First-principles data

According to DFT (PBEsol), an ordered alloy with manganese at a site fraction x = 1/16 on the molybdenum sublattice of molybdenum in Im-3m (uncharged Mo15Mn ordered cell, symmetry Pm-3m, pulled along [100] under uniaxial stress) (remark: may be of another magnetic state) has a true tensile stress at 1% strain of 3.73 GPa, a true tensile stress at 2.5% strain of 8.76 GPa, a true tensile stress at 5% strain of 15.9 GPa, a true tensile stress at 7.5% strain of 21.6 GPa, a true tensile stress at 10% strain of 25.5 GPa and a true tensile stress at 11.2% strain of 26.5 GPa.

According to RPBE, tetragonal tantalum trialuminide in I4/mmm (D022, uniaxial [100] tension under a fixed hydrostatic pressure of 8 GPa, all other stress components relaxed, stress and strain taken as increments from the hydrostatic state) (remark: past the first instability in r2SCAN) has a true tensile stress at 13.8% strain of 22.5 GPa, a true tensile stress at 14.4% strain of 22.2 GPa and a true tensile stress at 15% strain of 21.0 GPa.

According to r2SCAN meta-GGA, an ordered alloy with palladium at a site fraction x = 1/16 on the copper sublattice of copper in Fm-3m (Cu15Pd (neutral, Im-3m), loaded in tension along [110] with the transverse and shear stresses relaxed) has a true tensile stress at 1% strain of 1.45 GPa, a true tensile stress at 2.5% strain of 3.13 GPa, a true tensile stress at 5% strain of 4.79 GPa, a true tensile stress at 6.2% strain of 5.21 GPa, a true tensile stress at 7.5% strain of 5.32 GPa and a true tensile stress at 8.8% strain of 5.17 GPa.

At the DFT (PBEsol) level, PtAl2 in Fm-3m (fluorite-type structure, under a constant hydrostatic pressure of 4 GPa, in tension along [100], other stresses relaxed, stress and strain counted from the hydrostatic state) (remark: past the first instability in r2SCAN) shows a true tensile stress at 55% strain of 42.3 GPa, a true tensile stress at 57.5% strain of 42.2 GPa, a true tensile stress at 60% strain of 41.7 GPa and a true tensile stress at 62.5% strain of 40.8 GPa.

According to r2SCAN meta-GGA, cubic trimolybdenum silicide in Pm-3n (Cr3Si prototype, [110] tensile loading, all other stresses zero) has a true tensile stress at 1% strain of 3.24 GPa, a true tensile stress at 2.5% strain of 7.76 GPa, a true tensile stress at 5% strain of 14.4 GPa, a true tensile stress at 7.5% strain of 20.0 GPa, a true tensile stress at 10% strain of 24.3 GPa and a true tensile stress at 12.5% strain of 27.4 GPa.

At the r2SCAN meta-GGA level, an ordered alloy with Be on 1 of 16 Ru sites in Ru in P63/mmc (neutral Ru15Be cell of symmetry P-6m2, in tension along [0001], other stresses relaxed) (remark: run without spin, though a magnetic state lies lower at the highest stress) shows a true tensile stress at 15% strain of 33.2 GPa and a true tensile stress at 17.5% strain of 31.4 GPa.

At the r2SCAN meta-GGA level, cubic scandium trialuminide in Pm-3m (L1_2, 8 GPa constant pressure, tensile load along [111], other stress components relaxed, stress and strain referenced to the state under pressure) shows a true tensile stress at 30% strain of 24.6 GPa, a true tensile stress at 32.5% strain of 24.4 GPa and a true tensile stress at 35% strain of 24.0 GPa.

At the DFT (PBEsol) level, tetragonal magnesium fluoride in P42/mnm (rutile structure, uniaxial tensile stress along [001]) shows a true tensile stress at 15% strain of 17.2 GPa and a true tensile stress at 17.5% strain of 18.7 GPa.

According to RPBE, CoAl in Pm-3m (in uniaxial strain normal to (100), lateral lattice held) (remark: past the first instability in r2SCAN) has a true tensile stress at 66% strain of 33.3 GPa.

At the DFT (PBEsol) level, tetragonal silicon dioxide in P42/mnm (rutile structure, uniaxial tensile stress along [110]) (remark: past the first instability in r2SCAN) shows a true tensile stress at 20% strain of 32.8 GPa.

According to DFT (PBEsol), an ordered alloy with tungsten at a site fraction x = 1/8 on the titanium sublattice of titanium mononitride in Fm-3m (neutral Ti7WN8 cell of symmetry Fm-3m, in tension along [100], other stresses relaxed) has a true tensile stress at 1% strain of 6.07 GPa, a true tensile stress at 2.5% strain of 13.8 GPa, a true tensile stress at 5% strain of 23.7 GPa, a true tensile stress at 7.5% strain of 30.2 GPa, a true tensile stress at 10% strain of 33.7 GPa and a true tensile stress at 12.5% strain of 35.2 GPa.

At the DFT (PBEsol) level, an ordered alloy with antimony at a site fraction x = 1/8 on the arsenic sublattice of gallium(III) arsenide in F-43m (cell formula Ga8As7Sb, SG F-43m, charge 0, tensile axis [111], other σ_ij = 0) shows a true tensile stress at 1% strain of 1.21 GPa, a true tensile stress at 2.5% strain of 2.97 GPa, a true tensile stress at 5% strain of 5.72 GPa, a true tensile stress at 7.5% strain of 8.07 GPa, a true tensile stress at 10% strain of 9.97 GPa and a true tensile stress at 12.5% strain of 11.3 GPa.

According to RPBE, cubic hafnium mononitride in Fm-3m (under uniaxial tension along [110], all other stress components relaxed) has a true tensile stress at 1% strain of 3.33 GPa, a true tensile stress at 2.5% strain of 7.96 GPa, a true tensile stress at 5% strain of 14.9 GPa, a true tensile stress at 7.5% strain of 21.1 GPa, a true tensile stress at 10% strain of 26.4 GPa and a true tensile stress at 12.5% strain of 30.9 GPa.

According to RPBE, hexagonal hafnium diboride in P6/mmm (AlB2 prototype, [0001] tensile loading, all other stresses zero) has a true tensile stress at 1% strain of 3.82 GPa, a true tensile stress at 2.5% strain of 9.27 GPa, a true tensile stress at 5% strain of 17.7 GPa, a true tensile stress at 7.5% strain of 24.9 GPa, a true tensile stress at 10% strain of 31.2 GPa and a true tensile stress at 12.5% strain of 36.5 GPa.

At the DFT (PBEsol) level, cubic niobium mononitride in Fm-3m (relaxed [111] tensile loading at a fixed hydrostatic pressure of −2 GPa, stress and strain measured from equilibrium at that pressure) (remark: in r2SCAN the structure is unstable, or nearly so, even before it's strained) shows a true tensile stress at 42.5% strain of 95.3 GPa, a true tensile stress at 45% strain of 97.7 GPa, a true tensile stress at 47.5% strain of 99.0 GPa, a true tensile stress at 50% strain of 99.7 GPa, a true tensile stress at 52.5% strain of 99.7 GPa and a true tensile stress at 55% strain of 99.2 GPa.

At the RPBE level, V2AlC in P63/mmc (MAX-phase structure, in tension along [2-1-10], other stresses relaxed) shows a true tensile stress at 15% strain of 26.4 GPa and a true tensile stress at 17.5% strain of 28.1 GPa.

According to RPBE, an ordered alloy with zinc at a site fraction x = 1/16 on the tungsten sublattice of tungsten in Im-3m (uncharged W15Zn ordered cell, symmetry Pm-3m, pulled along [100] under uniaxial stress) has a true tensile stress at 15% strain of 21.8 GPa and a true tensile stress at 17.5% strain of 19.9 GPa.

At the RPBE level, ZrN in Fm-3m (in tension along [111], other stresses relaxed) (remark: past the first instability in r2SCAN) shows a true tensile stress at 20% strain of 55.1 GPa, a true tensile stress at 22.5% strain of 60.5 GPa, a true tensile stress at 25% strain of 65.4 GPa, a true tensile stress at 27.5% strain of 69.6 GPa, a true tensile stress at 30% strain of 73.4 GPa and a true tensile stress at 32.5% strain of 76.6 GPa.

At the RPBE level, SiC in F-43m (in uniaxial strain normal to (110), lateral lattice held) shows a true tensile stress at 18% strain of 48.3 GPa, a true tensile stress at 21% strain of 50.2 GPa, a true tensile stress at 24% strain of 51.2 GPa, a true tensile stress at 27% strain of 51.1 GPa, a true tensile stress at 30% strain of 50.2 GPa and a true tensile stress at 33% strain of 48.7 GPa.

According to DFT (PBEsol), tetragonal tin in I41/amd (white-tin structure type, loaded in tension along [100], other stresses relaxed) (remark: so low a stress is rough, and there may be a later peak) has a true tensile stress at 1% strain of 0.25 GPa, a true tensile stress at 1.38% strain of 0.28 GPa, a true tensile stress at 1.75% strain of 0.32 GPa, a true tensile stress at 2.1% strain of 0.37 GPa and a true tensile stress at 2.5% strain of 0.53 GPa.

At the DFT (PBEsol) level, cubic nickel disilicide in Fm-3m (cubic fluorite phase, [110] tensile loading, zero lateral and shear stresses) shows a true tensile stress at 15% strain of 18.0 GPa.

At the r2SCAN meta-GGA level, an ordered alloy with magnesium at a site fraction x = 1/8 on the indium sublattice of indium(III) phosphide in F-43m (cell formula In7MgP8, SG F-43m, charge 0, tensile axis [111], other σ_ij = 0) shows a true tensile stress at 15% strain of 12.0 GPa, a true tensile stress at 16.6% strain of 12.3 GPa, a true tensile stress at 17.5% strain of 12.2 GPa, a true tensile stress at 18.1% strain of 12.0 GPa, a true tensile stress at 18.8% strain of 11.0 GPa and a true tensile stress at 20% strain of 7.87 GPa.

According to r2SCAN meta-GGA, RhAl in Pm-3m (in tension along [100], other stresses relaxed) (remark: past the first instability in r2SCAN) has a true tensile stress at 27.5% strain of 28.7 GPa, a true tensile stress at 30% strain of 30.6 GPa, a true tensile stress at 32.5% strain of 32.6 GPa, a true tensile stress at 35% strain of 34.7 GPa, a true tensile stress at 37.5% strain of 36.8 GPa and a true tensile stress at 40% strain of 38.7 GPa.

At the r2SCAN meta-GGA level, an ordered alloy with magnesium at a site fraction x = 1/8 on the gallium sublattice of gallium(III) nitride in P63mc (wurtzite phase, neutral Ga7MgN8 cell with P3m1 symmetry, under uniaxial tensile stress in the [0001] direction) (remark: run without spin, though a magnetic state lies lower at the highest stress) shows a true tensile stress at 1% strain of 2.81 GPa, a true tensile stress at 2.5% strain of 7.17 GPa, a true tensile stress at 5% strain of 14.6 GPa, a true tensile stress at 7.5% strain of 21.7 GPa, a true tensile stress at 10% strain of 27.7 GPa and a true tensile stress at 12.5% strain of 31.9 GPa.